Calculated properties

[DFT (r2SCAN)] Rb₂BaSn₂Se₄ (No. 12) (remark: doubtful): hole effective mass (harmonic mean over directions) = 0.683 m0
[TASK] RbCdCl₂Br (No. 123): hole effective mass (harmonic mean over directions) = 0.607 m0
[DFT (PBEsol)] SrCd₄O₅ (No. 12) (remark: doubtful: the gap is so narrow that the bands may be inverted): hole effective mass (harmonic mean over directions) = 0.784 m0
[DFT (r2SCAN)] La2OSeF2 (R-3m), at 4 GPa: hole effective mass (harmonic mean over directions) = 1.232 m0
[optB86b-vdW] SnTiF₆ (No. 225): hole effective mass (harmonic mean over directions) = 0.640 m0
[DFT (PBEsol)] GeSi13 (Cm), at 1 GPa: hole effective mass (harmonic mean over directions) = 0.212 m0
[r2SCAN+rVV10] C3H20N4Se10 (Fmm2) (remark: doubtful): hole effective mass (harmonic mean over directions) = 3.771 m0
[EV93] C₆H₂₂Br₄N₂Sn (No. 2) (remark: doubtful): hole effective mass (harmonic mean over directions) = 3.231 m0
[MVS] Mg₂SnO₄ (magnesium orthostannate) (No. 12), +1.5% uniaxial strain along [100]: hole effective mass (harmonic mean over directions) = 2.222 m0
[rev-vdW-DF2] TiP₂O₆F₂ (No. 147) (remark: doubtful): hole effective mass (harmonic mean over directions) = 3.853 m0
[rev-vdW-DF2] ZrTeSe₄ (No. 12): hole effective mass (harmonic mean over directions) = 0.138 m0
[rVV10] BiOF (bismuthyl fluoride) (No. 166): hole effective mass (harmonic mean over directions) = 1.657 m0
[BEEF-vdW] Pb₂Cd₂SSe₃ (No. 8): hole effective mass (harmonic mean over directions) = 0.485 m0
[HLE16] Ti₂SnZrS₈ (No. 156): hole effective mass (harmonic mean over directions) = 1.670 m0
[DFT (r2SCAN)] Ag₂HfSO₆ (No. 225), at 5 GPa (remark: doubtful): hole effective mass (harmonic mean over directions) = 3.656 m0
[HSE06+D3] CO₂ (carbon dioxide) (No. 136) (remark: doubtful: two programs disagree under rVV10): hole effective mass (harmonic mean over directions) = 3.394 m0